compound  symmetry  theory  formation energy [eV per atom]
hexagonal Sc$_{6}$RuSb$_{2}$  P-62m  r²SCAN  -0.76
cubic YScNiPt  F-43m  r²SCAN  -0.81
NaCu4(AsO4)3  C2/c  r²SCAN  -1.20
TiNb4Rh5  P4/mmm  r²SCAN  -0.53
monoclinic Ag$_{3}$NbI$_{2}$F$_{6}$  C2/m  r²SCAN  -2.01
orthorhombic La$_{3}$Ga$_{3}$Al$_{2}$  Cmcm  r²SCAN  -0.65
tetragonal Y$_{5}$Ni$_{2}$Zn  I4/mcm  r²SCAN  -0.27
orthorhombic HoPtGe$_{2}$  Immm  r²SCAN  -0.93
tetragonal HfCuZn$_{4}$  P4/mmm  r²SCAN  -0.13
tetragonal RhPdGa$_{2}$  P4/mmm  r²SCAN  -0.60
rhombohedral CaSc$_{2}$Pd$_{4}$Zn  R-3m  r²SCAN  -0.74
tetragonal ditantalum boride (Ta$_{2}$B)  I4/mcm  r²SCAN  -0.59
monoclinic K$_{4}$CrO$_{4}$(NO$_{3}$)$_{2}$  P2$_{1}$/c  r²SCAN  -1.51
orthorhombic Ca$_{5}$YZn$_{6}$  Cmmm  r²SCAN  -0.26
monoclinic Rb$_{2}$YPaTe$_{4}$  P2/m  r2SCAN+rVV10  -1.39
monoclinic La$_{3}$NiAg  C2/m  r²SCAN  -0.20